Computed values

According to SevenNet-l3i5 (machine-learned potential), rhombohedral BaSc2Ni9 (space group R-3m) has a K_0 of 125 GPa.
According to HSE06, monoclinic Y2OS2 (space group P21/c) has a computed largest gap near E_F of 3.577 eV and a computed energy gap between occupied and unoccupied states of 3.577 eV.
According to r2SCAN+rVV10, rhombohedral Sc4IrNi2Zn (space group R-3m) has a density of states N(E) averaged over approximately E_F ± 0.4 eV of 0.595 states/eV per atom.
At the HISS level, the hexagonal uranium(V,VI) oxide (10-10) surface (space group P-62m) (11.7 Å thick film) shows a maximum local spin moment of 0.854 μ_B.
At the PBEsol level, the rhombohedral Ti4CuAl3 (11-20) surface (space group R3m) (7.1 Å thick film) shows a density of states N(E) averaged over approximately E_F ± 0.2 eV of 1.031 states/eV per atom.
According to PET-MAD-S 1.6 (machine-learned potential), trigonal Al2GaB3N6 (space group P31m) has a volume of 8.3 A^3/atom.
At the HSEsol level, the tetragonal CaLa2Cu2O6 (101) surface (space group I4/mmm) (3.7 Å thick film) shows a vacuum work function of 5.07 eV.
At the HISS level, the tetragonal Sc2PdAu (110) surface (space group P4/mmm) (4.7 Å thick film) shows a vacuum work function of 3.53 eV.
At the HSE06+D3(BJ) level, a sheet of InSbSSe2 (space group P3m1) (1 layer) shows a computed E_g of 1.33 eV.
According to HISS, the monoclinic PtPdTe4 (110) surface (space group C2/m) (11.9 Å thick film) has a density of states N(E) averaged over approximately E_F ± 0.2 eV of 0.272 states/eV per atom.
At the HSE06 level, the (11-20) surface of Mn2AuC (space group R-3m) (4.3 Å film) shows a computed E_g of 0.00 eV.
At the vdW-DF3-opt2 level, rhombohedral La4N2O (space group R-3m) shows a density of states N(E) averaged over approximately E_F ± 0.2 eV of 0.637 states/eV per atom.
According to rMS-RPBEl, tetragonal VW2GeSi5 (space group I4mm) has a density of states N(E) averaged over approximately E_F ± 0.2 eV of 0.261 states/eV per atom.
At the PBEsol level, the (100) surface of Mg2AuGaSe4 (space group I-42m) (14.8 Å film) shows an EA of 5.05 eV.
At the PBEsol level, monoclinic Ag2AlTe3 (space group Cc) shows a frequency of the lowest Γ-point optical mode (negative values denote imaginary frequencies) of 28.73 1/cm.
According to rMS-RPBEl, the neutral point defect V_Sb (site 5 of 7) in trigonal In2Al6AsSb7 (space group P3m1) (48-atom simulation cell) (remark: doubtful) has a total magnetization of the cell of 1.001 μ_B and a maximum local spin moment of 0.071 μ_B.
According to MACE-MPA-0 (machine-learned potential), monoclinic CsRb3TeSSe4 (space group Cm) has a K_0 of 13 GPa.
According to LDA, monoclinic Nb2SnReSe8 (space group Cm) (remark: doubtful: it includes the strain energy of another functional's geometry) has a mixing energy relative to Nb3ReSe8 and Sn3ReSe8 in the Cm structure of 29.24 meV/atom.
At the r²SCAN level, the neutral point defect V_Ba in cubic Ba2CrNbO6 (space group Fm-3m) (40-atom cell, μ_i = μ_i(pure element)) (remark: not the ground state) shows a defect formation energy of 8.02 eV.
According to r²SCAN, the trigonal Ta2WMoC4 (11-20) surface (space group P3m1) (5.9 Å thick film) has a surface energy of 3.22 J m-2.
According to PBEsol, monoclinic Y2GaGe2 (space group C2/m) has a K_0 of 83 GPa.
According to r²SCAN, the point defect Ti_W in rhombohedral tungsten diboride (space group R-3m) (with 25% titanium) has a density of states N(E) averaged over approximately E_F ± 0.4 eV of 0.249 states/eV per atom.
At the BEEF-vdW level, the trigonal PdNi3In6 (11-20) surface (space group P3m1) (8.8 Å thick film) shows a computed E_g of 0.00 eV.
According to r²SCAN, TaRuPtPd (space group Pmmm) has a density of states N(E) averaged over approximately E_F ± 0.4 eV of 0.560 states/eV per atom.